LaLuAl2O6 in R3, +1% biaxial strain in the (0001) plane by AM05 → calculated smallest direct gap 5.037 eV
BiCuCs2I6 in P4/mmm by DFT (PBE) (remark: doubtful) → density of states within about 0.2 eV of the Fermi level 0.227 states/eV per atom
Mn3FeSb4 in P2/m by SevenNet-l3i5 (machine-learned potential) (remark: without LO-TO splitting) → highest zone-center phonon 200 cm-1
ZnSn2CaSe4 in P4mm by rev-vdW-DF2 → density 5.270 g/cm³, mean distance to the nearest neighbour 2.753 Å, lattice constant a 5.115 Å, lattice constant c 7.933 Å, mean distance from the Se site to its first shell of neighbours 2.778 Å